Calculated properties

Sr2As2O2S3 in C2/m was studied in GGA-PBEsol, where its hole mass (harmonic mean over directions) equals 0.370 m_e.
Within RS-DDH, GaSCl in R3m is found to have a theoretical smallest direct gap of 4.514 eV.
Within MACE-MPA-0 (machine-learned potential), Zn2CdCuO4 in P3m1 is found to have a lowest optical phonon at the zone centre (negative if imaginary) of 37.54 cm⁻¹.
Within r²SCAN, V4N in Pm-3m is found to have a volume of 12 Å³/atom.